Compound  Symmetry  Theory  Result
CaEu2SbO6  P21/c  DFT (r2SCAN)  field gradient Vzz (Ca) -0.91 ×10²¹ V/m²; field gradient's asymmetry (Ca) 0.55; quadrupole coupling size (Ca) 0.896 MHz; highest NQR line (Ca) 0.186 MHz; field gradient Vzz (Sb) -2.12 ×10²¹ V/m²; field gradient's asymmetry (Sb) 0.69
MnSbTe3  Pnma, No. 62  r2SCAN+rVV10  field gradient Vzz (Mn) -1.27 ×10²¹ V/m²; field gradient's asymmetry (Mn) 0.62; quadrupole coupling size (Mn) 10.1 MHz; highest NQR line (Mn) 2.85 MHz; field gradient Vzz (Sb) -11.4 ×10²¹ V/m²; field gradient's asymmetry (Sb) 0.40
LaNi4Ge2  I4/mcm  DFT (r2SCAN)  field gradient Vzz (La) 19.9 ×10²¹ V/m²; field gradient's asymmetry (La) 0.00; quadrupole coupling size (La) 99.3 MHz; highest NQR line (La) 21.3 MHz; field gradient Vzz (Ni) -2.53 ×10²¹ V/m²; field gradient's asymmetry (Ni) 0.33
Ba3AgPdO6  R-3c, No. 167  DFT (r2SCAN)  field gradient Vzz (O) 9.77 ×10²¹ V/m²; field gradient's asymmetry (O) 0.78; quadrupole coupling size (O) 6.05 MHz; highest NQR line (O) 1.66 MHz
Sc2Ir5AlSi2  P4/mbm, No. 127  DFT (r2SCAN)  field gradient Vzz (Sc) 2.32 ×10²¹ V/m²; field gradient's asymmetry (Sc) 0.33; quadrupole coupling size (Sc) 12.3 MHz; highest NQR line (Sc) 2.61 MHz; field gradient Vzz (Al) 0.25 ×10²¹ V/m²; field gradient's asymmetry (Al) 0.00
Mg8AuZn2  Immm  DFT (r2SCAN)  field gradient Vzz (Zn) 1.12 ×10²¹ V/m²; field gradient's asymmetry (Zn) 0.82; quadrupole coupling size (Zn) 3.32 MHz; highest NQR line (Zn) 0.904 MHz
double perovskite Sr2NiIrO6  P2_1/c, No. 14  r2SCAN+U  field gradient Vzz (Sr) 3.49 ×10²¹ V/m²; field gradient's asymmetry (Sr) 0.98; quadrupole coupling size (Sr) 25.8 MHz; highest NQR line (Sr) 3.94 MHz; field gradient Vzz (Ni) 0.183 ×10²¹ V/m²; field gradient's asymmetry (Ni) 0.77
K2TlGa3F12  R-3m, No. 166  DFT (r2SCAN)  field gradient Vzz (Ga) -9.69 ×10²¹ V/m²; field gradient's asymmetry (Ga) 0.05; quadrupole coupling size (Ga) 40.1 MHz; highest NQR line (Ga) 20.0 MHz